wurtzite AlN (P63mc), Ca on Al's site next to Mg on Al's site, charge 0, spin 1, about Cs symmetry, nucleus: N with 3 Al at 1.92 to 1.94 Å and 1 Ca at 2.22 Å, with the most spin / hybrid DFT (HSE06) (remark: the ground state is unsure) / ¹⁴N isotropic hyperfine coupling constant: 11.9 MHz / dipolar hyperfine coupling T of ¹⁴N (A∥ = A_iso + 2T): 17.7 MHz / CQ(¹⁴N): 5.07 MHz / asymmetry parameter η: 0.00 / spin density integrated over the atom's Voronoi cell: 0.749 electrons / PAW-sphere s spin population of the atom: 0.018 electrons
gallium nitride GaN, phosphorus-boron pair (PN–BGa), charge +1, spin 1/2, about Cs symmetry, nucleus: N with 1 B at 1.58 Å and 3 Ga at 2.00 to 2.09 Å, 2.87 Å from the atom with the most spin / PBEsol on HSE06 geometries (remark: this charge is never the stable one) / ¹⁴N isotropic hyperfine coupling constant: 6.43 MHz / dipolar hyperfine coupling T of ¹⁴N (A∥ = A_iso + 2T): 4.11 MHz / CQ(¹⁴N): -0.88 MHz / spin density integrated over the atom's Voronoi cell: 0.080 electrons